DFT results

Calculations on AlIrNbLi [P-42m] ((100)-plane biaxial strain: -1.6%) with PET-MAD-S 1.6 (machine-learned potential) yield a volume per atom of 14.5 Å³ per atom. Calculations on Cd3Sn2Se2Te3 [C2/m] (+0.75% biaxial strain in the (001) plane) with HSE06 yield a density of states within about 0.2 eV of the Fermi energy of 0.036 states/eV per atom, an E(ε) − E(0) of 0.704 meV/atom and an average in-plane normal stress (+ tensile, − compressive) of 0.527 GPa. With r²SCAN+rVV10, we obtain for AlLaBi2O6 [P4/mmm] a density of states within about 0.2 eV of the Fermi energy of 0.063 states/eV per atom. Calculations on SnH2F2 [C2/c] (at 2 GPa) with HSE06+D3 (remark: doubtful: it relaxed to a cell whose proportions differ from the given one's by over 8%) yield an electron band mass of 0.79 m0. Calculations on C46H44N6S2 [P-1] with DD-RSH-CAM yield a calculated smallest valence-to-conduction band gap at the same k-point of 1.853 eV. With HSE06, we obtain for CdCuF5 [C2/m] (remark: doubtful: the run may have ended in a false, metastable or unconverged electronic or spin state) a magnetic moment of 0.14 μB/atom. Calculations on ZnCrTa2 [P4/mmm] with PBEsol yield a lowest optical phonon frequency at Γ (imaginary shown as negative) of 93.77 cm-1. Calculations on AlGa5N3As3 [P3m1] with PET-OMAD-S (machine-learned potential) yield a stiffness matrix element C44 of 38.05 GPa, a Poisson's ratio (Voigt–Reuss–Hill average) of 0.331, a Vickers hardness predicted by an empirical model of 5.575 GPa, a longitudinal wave velocity of the polycrystalline aggregate of 5.182 km s⁻¹, a v_t (polycrystal) of 2.605 km s⁻¹ and a Debye characteristic temperature from elastic data of 342.8 K.